Simulation summary

## As4Se3 (space group R-3m), holes
r²SCAN with spin–orbit coupling results
remark: The undoped crystal's own electrons and holes change the coefficient by 10 μV/K or more up to 10¹⁹ per cm³ at 300 K, up to 10²⁰ at 600 K and up to 10²⁰ at 900 K, and the second set's often at heavier doping and lower temperature too. Those values, of which some even have their sign reversed, hang on the gap, and on giving electrons and holes the same relaxation time. r2SCAN usually makes a gap too narrow. HSE06 gives these bands a gap of 0.14 eV
S (900 K, doping 1e+18 cm⁻³): -46 μV K⁻¹
S (900 K, doping 1e+19 cm⁻³): -35 μV K⁻¹
S (900 K, doping 1e+20 cm⁻³): 48 μV K⁻¹
S (900 K, doping 1e+21 cm⁻³): 38 μV K⁻¹

## TiFeCoAl (space group F-43m), electrons
HSE06 with spin–orbit coupling results
S (900 K, doping 1e+18 cm⁻³): -828 μV K⁻¹
S (900 K, doping 1e+19 cm⁻³): -648 μV K⁻¹
S (900 K, doping 1e+20 cm⁻³): -451 μV K⁻¹
S (900 K, doping 1e+21 cm⁻³): -257 μV K⁻¹